Crystal & System & Functional & Remark & Result \\
\hline
coincidence interface of Si-terminated CoSi2(111) with Si-terminated 3C-SiC(111) & lattices matched 9:13 by surface cells, in-plane rotation 13.9°, SiC lattice strained to fit by 1.5% and 1.5% & r2SCAN & an idealized interface & shortest Co–C interatomic distance across the interface 3.48 angstrom; shortest Co–Si interatomic distance across the interface 2.53 angstrom; shortest Si–C interatomic distance across the interface 2.94 angstrom; shortest Si-Si distance across the interface 2.36 Å \\
coincidence interface of Si-terminated CoSi2(111) with two sheets of graphene & supercell with 3:7 surface unit cells, rotation angle 10.9°, in-plane strains in graphene of 0.1% and 0.1% & r2SCAN+rVV10 & an idealized interface & shortest Co–C interatomic distance across the interface 4.15 angstrom; shortest Si–C interatomic distance across the interface 3.40 angstrom \\